DFT results

[HSE06 hybrid DFT] rutile SnO₂, substitutional indium on the tin site (In_Sn), charge +1, S = 1, approximately C2v symmetry: net spin on all the In atoms = -0.01 electrons, net spin on all the O atoms = 2.04 electrons, net spin on all the Sn atoms = -0.03 electrons
[PBEsol on HSE06 geometries] cubic InP (space group F4̄3m, no. 216), substitutional platinum on the indium site (Pt_In), defect charge +1, total spin 1, approximate point group Cs (remark: the ground state is unsure): net spin on all the In atoms = 0.32 electrons, net spin on all the P atoms = 1.20 electrons, net spin on all the Pt atoms = 0.48 electrons
[HSE06 hybrid DFT] bixbyite In2O3 (space group Ia-3), N on O's site next to a vacancy of In, charge 0, spin 1, on the In site with 6 O at a mean 2.19 Å, about C1 symmetry: net spin on all the In atoms = 0.08 electrons, net spin on all the N atoms = 1.21 electrons, net spin on all the O atoms = 0.71 electrons